When Cd3MgS2Te2 [Pmm2] is calculated with DFT (PBEsol), the formation energy is -0.6 eV/atom.